Simulation summary

When the reaction Ir(C2H4)* → Ir* + C2H4* on Ir(111) precovered with 3.9 CO per nm² (cell cross-section 1.03 nm^2) is calculated with rev-vdW-DF2 (remark: this method missed its lab check on clean surfaces' barriers; the clean surface was searched harder than the layer; DFT didn't follow the whole path), the ΔE_TS relative to the clean surface (gas-phase reference for both) is 0.50 eV. We ran TASK on r2SCAN geometries on heavily tin-doped 3C-SiC (F-43m) with 0.926% carbon-site substitution (4.5×10²⁰ cm⁻³) (neutral dopants arranged periodically, fixed undoped r2SCAN cell, without spin-orbit interaction) (remark: not checked against measurements) and found that its doping shift ΔE_v of the lowest-energy component of the split VB edge is -0.084 eV, its spectral weight (SW) of the lowest of the levels split from the top of the valence band is 85 %, its energy shift upon doping of the second-lowest component of the split valence band maximum is 0.816 eV and its spectral weight in the next-to-lowest level arising from valence band edge splitting is 12 %. When the reaction cyclo[CH(Si)CHCHCHCH]* → (Cp)* + Si* on Si-terminated C49-TiSi2(021) (axes a < c < b) is calculated with r2SCAN+rVV10//rev-vdW-DF2 (remark: the same calculation in rev-vdW-DF2 missed its lab check), the E_a from the adsorbed reactant is 0.63 eV. We ran PBEsol on Mg and Nb co-doped wurtzite GaN (33.3% and 16.7% of cation sites, respectively) (stress-free, one Ga24Mg16Nb8N48 SQS, homogeneous ferroelectric reversal along the path through the layered-hexagonal nonpolar reference) (remark: the same calculation in r2SCAN+rVV10 missed its lab check; real films switch at far lower fields) and found that its intrinsic coercive field for forward switching, from the steepest slope of the energy path is 11.1 MV/cm and its E_c,int from the path's maximum slope, backward direction is 13.7 MV/cm. We ran r²SCAN on Ru_Al in corundum (aluminum(III) oxide) (spin state with total moment 3 μB for defect charge +2 and 2 μB for defect charge +1) (remark: such energies were too low in their lab check) and found that its vertical photoluminescence energy for electron capture at charge +2 is 5.22 eV, its vertical excitation energy from the defect level to the CBM, initial charge state +1 is 7.07 eV, its vertical emission energy for radiative hole capture at charge state +1 is 0.09 eV and its vertical absorption energy for exciting a valence band electron to the defect at charge +2 is 1.93 eV. When a single W adatom on monolayer WSe2 is calculated with HSE06+D3(BJ)//r2SCAN+rVV10 (remark: the same calculation in r2SCAN+rVV10 missed its lab check on metal adatoms; the adatom is metastable, as it's lower once it enters or rearranges the surface), the adatom binding energy relative to the free atom (negative = bound) is -1.387 eV. When SiCl4 adsorbed on W(110) is calculated with rev-vdW-DF2 (remark: this method missed its lab check on binding energies), the ΔG of adsorption at 200 °C and a pressure of 10 Pa, harmonic adsorbate model is 0.59 eV, the ΔG of adsorption at 300 °C and a pressure of 10 Pa, harmonic adsorbate model is 0.82 eV and the ΔG of adsorption at 400 °C and a pressure of 10 Pa, harmonic adsorbate model is 1.05 eV. When an O atom (bonded to 1 In and 3 Zn; 2.98 Å from the defect) at an O vacancy holding one H (charge +1; as H on metal; the missing O was bonded to 1 In, 1 Ga and 2 Zn; nearest metals Ga at 1.9 Å, In at 2.2 Å, Zn at 2.3 Å, Zn at 2.5 Å and Zn at 3.6 Å) in a-InGaZnO4 obtained at a quenching rate of 270 K ps⁻¹ is calculated with LAK on r2SCAN geometries (remark: such values missed their lab check; a learned potential made the glass; includes a lasting rearrangement of the glass), the ¹⁷O quadrupole coupling constant (C_Q) is 0.75 MHz. When a β-Ga2O3 film (C2/m phase, (100) orientation, free-standing, 6 cation layers) (indexing cell 12.2 × 3.0 × 5.8 Å, biaxial strain: -2%, adsorbates: none) is calculated with r2SCAN+rVV10 (remark: this method missed its lab check), the (d_1,2 − d_bulk)/d_bulk for cation planes numbered from the surface (mean over both sides of the slab) is -0.3 %, the (d_2,3 − d_bulk)/d_bulk for cation planes numbered from the surface (mean over both sides of the slab) is -0.8 % and the (d_3,4 − d_bulk)/d_bulk for cation planes numbered from the surface (mean over both sides of the slab) is -0.1 %. We ran r2SCAN+rVV10 on the reaction In* + 3 F* + 2 SiH4(g) → In vacancy + InH2F(g) + 2 SiH3F(g) at a top In atom (originally bonded to 6 F) on InF3(01-12) (1.17 nm² cell) (remark: this method missed its lab check on which materials etch) and found that its overall ΔE per removed atom is 3.34 eV. When ion-pair dissociation of gaseous CCl into C⁺ and Cl⁻ by electron impact is calculated with r2SCAN-D4//ωB97X-D3(BJ) (remark: not checked against measurements), the thermochemical threshold at 0 K is 12.40 eV. We ran HSE06 on r2SCAN geometries on an In atom (bonded to 5 O; 2.86 Å from the defect) at an O vacancy (charge +2; the missing O was bonded to 2 In and 2 Zn; nearest metals Zn at 2.2 Å, Zn at 2.7 Å, In at 2.9 Å, Ga at 3.1 Å and Ga at 3.1 Å) in a-In–Ga–Zn–O with cation ratio In:Ga:Zn = 3:1:1 (remark: such values missed their lab check, which had only other elements; a learned potential made the glass) and found that its C_Q(¹¹⁵In) is 190 MHz.